{"formula": "cadmium zinc oxide (Cd3Zn4O7)", "sg": "R3m, #160", "case": "Zn_Cd^0 (site 1 of 3), calculated in a cell of 42 atoms", "xc": "r²SCAN", "average outward displacement of the defect's nearest neighbors [Å]": -0.189, "maximum change in position of a host atom [Å]": 0.227}
{"formula": "GeSi11C2", "sg": "Cm, #8", "case": "Si_C^0 (site 2 of 2), 28-atom cell, chemical potentials of the pure elements", "xc": "HSE06", "remark": "doubtful: it includes the strain energy of another functional's geometry", "defect formation enthalpy ΔHf [eV]": -1.16}
{"formula": "titanium manganese antimonide (TiMnSb)", "sg": "Pnma, #62", "case": "(010) surface plane, slab thickness = 7.6 Å", "xc": "r²SCAN", "remark": "doubtful", "electron work function [eV]": 4.07}
{"formula": "mercury zinc selenide (Hg3ZnSe4)", "sg": "I-42m, #121", "xc": "Stillinger-Weber (force field)", "remark": "without LO-TO splitting", "highest Γ-point phonon frequency [cm⁻¹]": 294}
{"formula": "vanadium carbide (V3C2)", "sg": "R-3c, #167", "case": "Va_C^0, calculated in a cell of 40 atoms", "xc": "mBEEF", "DOS within ~0.4 eV of EF [states/eV per atom]": 0.547}
{"formula": "magnesium lanthanum phosphide (MgLa2P2)", "case": "film with its surfaces parallel to the (100) planes, roughly 12 angstroms thick, using the ordered phase's crystallographic axes, outermost lanthanum atoms replaced by yttrium", "xc": "PBEsol+SOC", "DOS within ~0.2 eV of EF [states/eV per atom]": 0.541}
{"formula": "CoPTe", "sg": "Pca21", "case": "(010) surface, 17.4 Å film", "xc": "r²SCAN", "VBM depth below vacuum [eV]": 5.06}
{"formula": "intermetallic Ni4CuSn(100)", "sg": "C2/m, #12", "case": "slab thickness = 11.5 Å", "xc": "vdW-DF", "electron work function [eV]": 3.95}
{"formula": "intermetallic Y4CoCu3", "sg": "Pmm2, #25", "case": "Ni_Co, site fraction 1/4", "xc": "r²SCAN", "DOS within ~0.4 eV of EF [states/eV per atom]": 0.767}
{"formula": "cobalt vanadium oxide (CoVO4)", "sg": "Cmcm, #63", "case": "(110) surface plane, slab thickness = 13.5 Å", "xc": "r²SCAN", "surface energy per unit area [J/m^2]": 2.17}
{"formula": "calcium palladium aluminum germanide (Ca2Pd4AlGe3)", "sg": "P-4m2, #115", "xc": "r²SCAN", "DOS within ~0.4 eV of EF [states/eV per atom]": 0.490}
{"formula": "4Hb-TaS2", "case": "Pt_Ta (site 1 of 2), site fraction 1/12", "xc": "r2SCAN+D3(BJ)", "unit-cell parameter a [Å]": 3.351, "c [Å]": 23.80, "average distance from the impurity site to the 6 nearest atoms [Å]": 2.419, "ΔV_atom/V_atom [%]": 0.673}
{"formula": "intermetallic W3Mo3Pt2", "sg": "P4mm, #99", "xc": "rMS-RPBEl", "DOS within ~0.4 eV of EF [states/eV per atom]": 0.788}
{"formula": "Ca2Ni2Ge", "case": "(100) film, about 9 Å thick (on the ordered crystal's own axes), with Li for the outermost Ca", "xc": "PBEsol", "electron work function [eV]": 3.54}
{"formula": "Ca4N2ClI", "sg": "R-3m, #166", "case": "O_N, site fraction 1/8", "xc": "r²SCAN", "unit-cell parameter a [Å]": 3.725, "c [Å]": 41.22, "average distance from the impurity site to the 6 nearest atoms [Å]": 2.507, "ΔV_atom/V_atom [%]": -0.969}
{"formula": "indium gold antimonide (InAu5Sb2)", "sg": "P2_1/m, #11", "case": "Cd_In, site fraction 1/4", "xc": "HSE06", "ΔE_sub [eV]": 0.12}